Crystal & Symmetry & Case & Functional & Remark & Result \\
\hline
AgAl4Cu & P3m1 & (11-20) surface, 8.5 Å film & HSE06 & doubtful & DOS near E_F (about ±0.2 eV) 0.243 states/eV per atom \\
NiPdSb & F-43m & - & MACE-MPA-0 (machine-learned potential) & - & minimum optical phonon frequency ω_min at the Γ point (imaginary modes negative) 112.0 cm-1 \\
Al2GeO9Ti2 & C2/m & hydrogen replacing oxygen (site 3 of 7), 1 in 18 & r2SCAN+D3(BJ) & doubtful & total spin moment m_s of the cell 0.500 Bohr magnetons; largest local spin magnetic moment μ_spin 0.145 Bohr magnetons \\
In2N4ScY & P4mm & - & PBEsol & - & compression modulus 178 GPa \\
Ca3F8Mg & Pm-3m & - & r2SCAN & - & m_h* (harmonic average over directions) 1.996 mₑ \\
Fe2NiPt3 & P4/mmm & (110) surface, 7.6 Å film & r2SCAN & - & average nearest-neighbor distance 2.604 Å; slab thickness between the outermost nuclei 5.749 Å; min. internuclear distance 2.562 Å \\
Bi3In3Se4Te2 & P1 & - & r2SCAN & - & cell volume per atom 32.4 Å3/atom \\
MgLaSn & P63/mmc & As substituting for Sn, 1 in 12 & SG4 & - & DOS near E_F (about ±0.4 eV) 0.371 states/eV per atom \\